Simulation summary

According to GGA-PBEsol, vacancy-compensated Gd-doped Pca2₁ HfO2, Gd on 12.5% of cation sites and vacancies on 3.12% of O sites ((001) epitaxial film, +2% biaxial strain, alloy modeled by one Hf28Gd4O62 SQS) (remark: not checked against measurements) has a mean static relative permittivity at constant strain of 26.2, a clamped out-of-plane dielectric constant of the film (static) of 29.0, a mean high-frequency relative permittivity of 4.98, a static relative permittivity εr along the long axis a at constant strain of 21.8, a static dielectric constant along b at fixed strain of 27.7 and an εcc(0) at fixed strain, c being the polar axis of 29.0.
According to DLPNO-CCSD(T)/CBS//B3LYP-D4 plus ωB97M-V/SMD solvation, the breaking of the silicon–silicon bond in Si(SiH3)F2-SiH3 (a molecular model of silicon) by the F⁻ anion with the NH4⁺ cation in water (associative mechanism, 3 additional explicit waters, preformed etchant complex at 1 mol/L) (remark: this method missed its lab check; the change with temperature is unreliable) has a per-bond log10 TST rate (rate in s⁻¹) for 1 M preassociated etchant at T = 80 °C of 2.7.
According to r²SCAN, Al0.67Sc0.33N in the flat-layer P6_3/mmc-type hexagonal structure (planarity imposed), 16.7% of cation sites occupied by Lu (zero pressure, one Al24Sc16Lu8N48 SQS) (remark: not checked against measurements) has an energy difference from the wurtzite phase, E − E_wurtzite of 74.4 meV per formula unit.
According to r²SCAN, an O atom (bonded to 3 In; 3.08 Å from the defect) at an O vacancy holding one H (charge -1; as H on metal; the missing O was bonded to 3 In; nearest metals In at 1.4 Å, In at 1.9 Å, In at 2.3 Å, In at 3.1 Å and In at 3.8 Å) in amorphous In2O3 (remark: such values missed their lab check; a learned potential made the glass; metals trap two of the electrons, and in HSE06 such forms are almost never as stable as charge +1) has a ¹⁷O QCC (C_Q) of 3.77 MHz and a quadrupolar asymmetry of 0.51.
According to r²SCAN+rVV10, GeH4 adsorbed on a-Si2N2O (NH2: 1.7 nm⁻², OH: 3.4 nm⁻², NH: 3.4 nm⁻²) (cell footprint 1.18 nm²) (remark: not checked against measurements; one patch of a glass that a learned potential made; the slab has a lower form) has a molecular E_ads, negative for exothermic adsorption of -0.30 eV.
According to ωB97M-V/SMD//B3LYP-D4 with no outer waters, the aqueous conversion of [La(C2H6O7P2)(H2O)6]⁺ (square antiprismatic, singlet, ligand bound by 2 phosphoryl O, protonated at alcohol O and phosphoryl O ×2) to [La(C2H6O7P2)(H2O)7]⁺ (capped square antiprismatic, singlet, ligand bound by 2 phosphoryl O, protonated at alcohol O and phosphoryl O ×2) (balanced by liquid water; ligand, in any protonation state: 1-hydroxyethane-1,1-diphosphonate) (remark: not checked against measurements) has a ΔG°(25 °C) of 3.2 kJ/mol.
According to r²SCAN + Kubo-Greenwood on PBEsol geometries, randomly placed H atoms on N sites in Mo2N in I41/amd (6.2 per 100 lattice sites, or 19% of the N sites, atoms at rest, averaged over directions) (remark: not checked against measurements; the perfect host distorts too; even the perfect host changes shape in PBEsol, so it may not keep this structure) has a residual resistivity ρ0 of 57.5 μΩ cm and a ρ_res/c (c = defect concentration) of 9.2 μΩ cm per % of sites.
At the B2GP-PLYP-D3(BJ)//ωB97X-D3(BJ) level, the gas-phase dissociation PMe2(OtBu) → PMe(OtBu) + CH3 (remark: not checked against measurements) shows an energy required to break the bond at T = 0 K of 2.94 eV.
At the transition-state theory on optB88-vdW//r²SCAN+rVV10 level, the reaction Ru(chd)(CO)3 → Ru(chd)(CO)2* + CO (Ru(chd)(CO)3 = tricarbonyl(1,3-cyclohexadiene)ruthenium) at a full inhibitor layer of acetic acid (bound by AcOH + OH* → C2H3O2* + H2O; 0.7 per nm²) on methylated a-SiO2 representing SiOCH, with surface densities of 2.8 nm⁻² for Si-CH3 and 1.4 nm⁻² for OH (cell footprint 1.45 nm², gas pressure set to 10 Pa) (remark: not checked against measurements; an unconfirmed saddle; one patch of a glass that a learned potential made; the slab may have a lower form; with estimated vibrations) shows a log10(r_net / s⁻¹) per site at 150 °C, competing reactions neglected of -9.5, a log10(r_net / s⁻¹) per site at 250 °C, competing reactions neglected of -7.8 and a log10(r_net / s⁻¹) per site at 350 °C, competing reactions neglected of -6.6.
At the ωB97M-V//ωB97X-D3(BJ) level, gaseous Ni(OH)(Me-amd) (name: (N,N'-dimethylacetamidinato)(hydroxo)nickel) (remark: a ground state's spin is unsure) shows a change in cation energy upon geometry optimization from the neutral structure of -0.22 eV.
According to r²SCAN, Ge on Si's site next to interstitial H in diamond cubic Si in Fd-3m (charge -1, C3v symmetry, local vibrational mode: the 2nd highest of 2, a bend or wag of H across its bond to Si, 2-fold degenerate) has a H→D isotope shift of the defect's harmonic vibrational frequency of -215.1 1/cm and a ν(H)/ν(D) (harmonic, H → D at the defect) of 1.385.
According to optB88-vdW//rev-vdW-DF2, the dissociation step *Rh(CH2CHCH)(CO)2 → *Rh(CO)2 + *CH2CHCH on the (211) facet of Rh (remark: this method puts whole depositions too far uphill) has a surface reaction energy ΔE, each adsorbate in its own cell of 0.04 eV.
At the RPBE//rev-vdW-DF2 level, a (101)-oriented surface of orthorhombic titanium monosilicide (TiSi) in No. 62 (outer planes as cut: TiSi/Ti/Ti/TiSi at depths of 0.0/1.0/1.4/2.4 Å, axes: 6.5 × 3.6 × 5.0 Å) (remark: not checked against measurements) shows an E_vac − EF of 4.05 eV.
At the RPBE//rev-vdW-DF2 level, *Mo(CH2CHCH2) → *Mo(CH2CCH2) + *H over Mo(111) (remark: this method puts whole depositions too far uphill) shows a surface reaction energy ΔE, each adsorbate in its own cell of 0.15 eV.
According to harmonic transition-state theory on r²SCAN+rVV10//rev-vdW-DF2, the reaction cyclo[CH(SiI3)CHCHCHCH]* → cyclo[CH(SiI2)CHCHCHCH]* + I* on Si-terminated C54-TiSi2(111) (remark: the same calculation in rev-vdW-DF2 missed its lab check on barriers; the barrier may be too low, as DFT didn't follow the whole path) has a log10 kf(200 °C) in s⁻¹ of 4.7, a log10 kf(300 °C) in s⁻¹ of 6.4, a log10 kf(400 °C) in s⁻¹ of 7.6, a log10 of the backward rate constant in site⁻¹ s⁻¹ at 300 °C and unit coverages of -3.2 and a log10 of the reactive uptake coefficient per gas-surface collision at T = 300 °C of -5.2.
According to r²SCAN+rVV10, one Al adatom on freestanding perfect 1H-MoS2 monolayer with the in-plane lattice expanded by 6% biaxially (transition state for permeation through the layer) has an out-of-plane distance from the centre plane of the sheet of 0.91 angstrom, a Bader partial charge of aluminum of 2.26 e, a Hirshfeld magnetic moment of Al of 0.06 μB, a total magnetization of 1 μB, a closest Al–S distance of 2.14 angstrom and a closest Al–Mo distance of 2.52 angstrom.
According to HSE06 on r²SCAN+rVV10 geometries, (Zn, Ti)-codoped w-GaN with Zn on 4.17% and Ti on 4.17% of cation sites (σ = 0, Ga44Zn2Ti2N48 SQS (one configuration), homogeneous P reversal, wurtzite → h-BN-like → inverted wurtzite) has a calculated electronic band gap (at the transition state) of 2.78 eV.
According to CCSD(T)//ωB97X-D3(BJ), the gas-phase dissociative electron attachment e⁻ + aniline → C6H6N (SMILES [NH]c1ccccc1) + H⁻ (remark: not checked against measurements) has a 0 K thermochemical threshold energy of 3.16 eV.
At the ωB97M-V//ωB97X-D3(BJ) level, the gas-phase dissociation ZnMe(CH2tBu)⁺ → ZnMe + CH2tBu⁺ (rearranged) (remark: not checked against measurements) shows a fragmentation energy at 0 K of 1.09 eV.
According to GGA-PBEsol, a superlattice built from repeated rutile TiO2/GeO2 (110) bilayers (2 and 1 cation planes in turn, stress-free, space group Cmmm, the ideal rutile cell's axes a ≤ b, single domain at 0 K and fixed strain) (remark: the same calculation in r2SCAN+rVV10 missed its lab check; undoped rutile TiO2 comes out much too soft) has a lowest principal static dielectric constant of 43.0, an intermediate principal component of the diagonalized static dielectric tensor of 91.7 and a static dielectric constant εs (largest principal component) of 499.
At the transition-state theory on optB88-vdW//r²SCAN+rVV10 level, dichlorobis(cyclopentadienyl)hafnium adsorbed on a full inhibitor layer of (dimethylamino)trimethylsilane (bound by SiMe3(NMe2) + H* → SiC3H9* + C2H7N; 2.5 per nm²), less one molecule per cell, on amorphous HfO2 with 6.7 OH per nm² (1.19 nm² cell) (remark: not checked against measurements; one patch of a glass that a learned potential made; with estimated vibrations) shows an Arrhenius Ea for molecular desorption at 250 °C of 1.19 eV, a decadic logarithm of the molecular desorption rate constant in s⁻¹ at 150 °C of 3.4, a decadic logarithm of the molecular desorption rate constant in s⁻¹ at 250 °C of 6.1 and a decadic logarithm of the molecular desorption rate constant in s⁻¹ at 350 °C of 8.0.
According to r²SCAN-D4//ωB97X-D3(BJ), the gas-phase ion-pair formation e⁻ + TaF5(NCMe) → TaF4(NCMe)⁺ + F⁻ + e⁻ (NCMe: acetonitrile) (remark: not checked against measurements) has a 0 K thermochemical threshold energy of 8.96 eV.
At the RPBE at r²SCAN's lattice level, a defect pair of O-site C and Al-site Ga in alpha-aluminium oxide in No. 167 (charge +2, C1 symmetry, local vibrational mode: the only one) (remark: its lab check passed, but had no case like this) shows a ν_harm of 925 1/cm.
According to LDA, HfO2 in the tetragonal P42/nmc structure with Sm replacing 6.25% of the cations, charge-balanced by vacancies on 1.56% of the O sites (zero pressure, one Hf30Sm2O63 SQS) (remark: not checked against measurements; the tetragonal cell is distorted, and is tetragonal only on average) has a minimum pseudocubic lattice parameter of 5.043 angstrom, an intermediate axis length of the pseudocubic unit cell of 5.052 angstrom and a long-axis lattice parameter of the pseudocubic cell of 5.093 angstrom.